Simulation summary

We ran r²SCAN on thenardite-type cadmium orthosilicate and found that its hole effective mass in the heaviest direction is 4.16 m_0, its splitting between the top two valence bands at the VBM is 0.12 eV, its minimum CB to CB+1 separation ΔE_min around the CBM is 3.57 eV and its minimum energy spacing between the highest and second-highest valence bands near the band edge is 0.00 eV. When BeTiSi (P63/mmc) is calculated with r²SCAN, the magnetic moment per atom is 0.00 μ_B/atom. When Sc2Se2S (R-3m) is calculated with r2SCAN+rVV10, the cell volume per atom is 22.9 Å^3/atom. We ran HSE on HgK4Cs2S3 (R3m) and found that its computed Eg is 1.88 eV. When VCaNaO4 (Cmcm) (temperature: 300) is calculated with r²SCAN, the LTC in the direction of easiest heat flow at room temperature from the phonon Boltzmann equation at the r2SCAN level is 3.59 W m-1 K-1, the r2SCAN-BTE orientationally averaged lattice thermal conductivity at room temperature in the isotopically pure limit is 2.86 W m-1 K-1, the four-phonon contribution to the total scattering rate of heat-carrying phonons at room temperature (BTE, r2SCAN) is 21 %, the mean free path above which phonons carry half of the heat at room temperature (Boltzmann transport, r²SCAN) is 6.1 nm, the aa component of the lattice thermal conductivity tensor at room temperature (BTE with r2SCAN force constants) is 2.61 W m-1 K-1 and the κ_lat,b (300 K, BTE, r2SCAN) is 2.35 W m-1 K-1. When Sn3InRb2O8 (R-3m) is calculated with r²SCAN, the electrical resistivity at 300 K is 49.9 μΩ-cm. When PbAu2Y2 (P42/mnm) is calculated with r²SCAN, the crystallographic density Dx is 10.82 g/cm^3, the formation energy with respect to competing phases is 3 meV/atom, the cohesive energy is 4.45 eV/atom and the N(EF) is 0.29 per eV per atom. When monoclinic NbTe2 (C2/m) is calculated with r²SCAN, the vF (rms) is 3.61 10⁵ m/s and the average in-plane plasma frequency (r2SCAN) is 2.46 eV.